Crystal, Case, Method, Result
(100) 180° DW in polar Pca21-phase Hf₀.₅Zr₀.₅O₂, "with the tetragonal pattern kept and the polar layers in register, cations ordered in planes that alternate along c, at +2% biaxial strain across the polar axis", r2SCAN+rVV10, d_mean(Hf) inside a domain 2.164 Å; d_mean(Zr) inside a domain 2.180 Å; mean Hf bond length at the domain wall 2.156 Å; mean Zr bond length at the domain wall 2.184 Å; mean bond length of Hf at the moving wall's transition state 2.196 Å; mean bond length of Zr at the moving wall's transition state 2.202 Å
(010) 180° DW in polar Pca21-phase HfO₂, "with the tetragonal pattern reversed and the polar layers shifted by half a cell, at -3% biaxial strain across the polar axis", r2SCAN+rVV10, d_mean(Hf) inside a domain 2.117 Å; mean Hf bond length at the domain wall 2.120 Å; mean bond length of Hf at the moving wall's transition state 2.149 Å